Calculated properties

MnTaO₄ in C2/m / GGA-PBE (remark: doubtful: the gap is so narrow that the bands may be inverted) / m_h* (harmonic average over directions) 4.913 m0
A15 Nb₃Al, substitutional hafnium impurity at the niobium site (Hf_Nb), 1 in 24 / GGA-PBEsol / substitution energy 0.09 eV
Sc2InN3 in P-3m1, C substituting for N (next to 3 In and 3 Sc), 1 in 12 / GGA-PBE / lattice constant a 3.260 angstrom / lattice parameter c 7.893 angstrom / average nearest-neighbor distance at the 6-coordinate dopant site 2.298 angstrom / atomic volume change ΔΩ/Ω_0 0.973 %
Pb₂HfTiO₆ in I4/m / GGA-PBEsol / formation energy from the elements -2.53 eV per atom